Calculations on HfZrPtS6 (P3m1) with DFT-LDA yield a me* of 0.58 mₑ.